| formula | system | functional | remark | ΔE of reaction with adsorbates at infinite separation [eV] |
|---|---|---|---|---|
| decomposition of SiClI<sub>2</sub>* into SiClI* and I* over the Mo/Si-terminated (110) facet of MoSi<sub>2</sub> in its tetragonal phase | - | optB88-vdW//rev-vdW-DF2 | not checked against measurements | -0.12 |
| the reaction CH3C(O)CC(CH3)O* → CH3CCC(CH3)O* + O* on Al/Rh-terminated RhAl(110) precovered with 5.9 O per nm² | 1.01 nm² cell | rev-vdW-DF2 | not checked against measurements; the surface itself rearranges | -0.53 |
| surface reaction Al(CH<sub>3</sub>)<sub>2</sub>I* → Al(CH<sub>3</sub>)<sub>2</sub>* + I* on aluminum-terminated D023-ZrAl<sub>3</sub>(110) | - | optB88-vdW//rev-vdW-DF2 | this method puts whole depositions too far uphill | -0.21 |
| C<sub>2</sub>H<sub>4</sub>* → 2 CH<sub>2</sub>* on Rh(100) | - | optB88-vdW//rev-vdW-DF2 | not checked against measurements | 0.45 |